Computed values

trigonal AuInBi (P3m1), (11-20) slab, 9.4 Å thick layer by WC (remark: doubtful: it includes the strain energy of another functional's geometry) → surface formation energy 0.6 J/m²
monoclinic LuHOSe (P21/m), (100) slab, 5.1 Å thick layer by DFT-PBEsol → surface formation energy 0.5 J/m²
monoclinic SrSn2Te3 (C2/m), (010) slab, 6.8 Å thick layer by PET-OMAD-S (machine-learned potential) → surface formation energy 0.6 J/m²
KBiSe2 (R3m), (11-20) surface, 6.3 Å film by PBEsol+D3(BJ) (remark: doubtful: it includes the strain energy of another functional's geometry) → surface formation energy 0.8 J/m²
tetragonal Ru2ZnAl3 (P4/mmm), (110) slab, 8.8 Å thick layer by r2SCAN+SOC → surface formation energy 1.7 J/m²
monoclinic ordered Si1.5Ge0.5C (Cm), (010) slab, 4.7 Å thick layer by DFT-PBEsol → surface formation energy 1.5 J/m²
orthorhombic K2PdTe2 (Immm), (100) slab, 8.0 Å thick layer by DFT-r2SCAN → surface formation energy 0.6 J/m²
monoclinic Sn6SSe5 (C2/m), (010) slab, 12.6 Å thick layer by DFT-HSE06 (remark: doubtful: it includes the strain energy of another functional's geometry) → surface formation energy 0.1 J/m²
CaZrO3 (Cmcm), (010) surface, 20.7 Å film by DFT-r2SCAN → surface formation energy 1.7 J/m²
triclinic VGa2Al8 (P-1), (001) slab, 13.9 Å thick layer by DFT-r2SCAN (remark: doubtful: it includes the strain energy of another functional's geometry) → surface formation energy 1.0 J/m²
CsSnFBr2 (P21/m), (010) surface, 6.6 Å film by PET-MAD-S 1.6 (machine-learned potential) → surface formation energy 0.2 J/m²
hexagonal La3Pd2CuIn3 (P-62m), (10-10) slab, 6.6 Å thick layer by SG4 (remark: doubtful: it includes the strain energy of another functional's geometry) → surface formation energy 1.2 J/m²
tetragonal AgBiSTe (P4/nmm), (100) slab, 7.0 Å thick layer by r2SCAN+SOC (remark: doubtful: it includes the strain energy of another functional's geometry) → surface formation energy 0.3 J/m²
monoclinic TaRh (P2/m), (001) slab, 11.3 Å thick layer by DFT-HSE06 (remark: doubtful: it includes the strain energy of another functional's geometry) → surface formation energy 2.3 J/m²
Cu2Al3 (P-3m1), (11-20) surface, 8.2 Å film by r2SCAN+D4 → surface formation energy 1.3 J/m²
RbAg3Te2 (C2/m), (110) surface, 4.3 Å film by rev-vdW-DF2 (remark: doubtful: it includes the strain energy of another functional's geometry) → surface formation energy 0.4 J/m²